Calculated properties

Formula; Case; Method; Remark; log10 of the ratio of the uptake rate on Co(0001) to that on SiO₂ at 250 °C
clean cobalt (0001) versus OH-terminated amorphous SiO₂ (4.1 OH/nm²); "initial uptake of MoCl5 after the inhibitor bis(dimethylamino)dimethylsilane (100 Pa; a layer with a one-molecule gap in each cell wherever it stays), precursor at 10 Pa"; transition-state theory on rev-vdW-DF2//r2SCAN+rVV10 (no better than guessing on published processes); "this method missed its lab check on sticking probabilities; first steps on ideal surfaces, not a film's selectivity; one patch of a glass that a learned potential made; the slab has a lower form; this approach missed its lab check on selectivity"; 6.9